Task: estimate the r²SCAN result for ordered Ga2.5Al0.5BN4 (P3m1, #156) (at p = 3 GPa).
Answer: calculated band gap 3.03 eV

Task: estimate the WC result for MgP4O8 (P-1, #2).
Answer: calculated smallest direct gap 0.907 eV

Task: estimate the PET-OMAD-S (machine-learned potential) result for Ga4Al2N5Sb (Cm) (remark: doubtful: it relaxed to a cell whose proportions differ from the given one's by over 8%).
Answer: energy of formation -0.43 eV per atom

Q: What does TM give for the lead cadmium telluride Pb4CdTe5 (I4/mmm, #139) (remark: doubtful: it includes the strain energy of another functional's geometry)?
A: The energy of formation is -0.35 eV per atom.

Q: What does HSE06 give for the silver sodium chloride AgNa2Cl3 (P-3m1, #164)?
A: The mean electron mass is 0.40 electron masses.

Task: estimate the r²SCAN result for GaB2As2Sb (Imm2, #44) ((100) in-plane biaxial strain of -0.5%).
Answer: density of states within about 0.2 eV of the Fermi level 0.059 states/eV per atom, energy relative to the unstrained cell 0.604 meV/atom and mean in-plane stress, positive in tension -1.164 GPa

Q: What does PBEsol give for intermetallic V4IrNi3 (R-3m, #166) (at p = 1.5 GPa)?
A: The change in volume is -0.637 %.

Q: What does PBEsol give for HfFeCd4 (F-43m) (remark: not the ground state)?
A: The density of states within about 0.2 eV of the Fermi level is 0.672 states/eV per atom and the spin polarisation near the Fermi level is 4.80 %.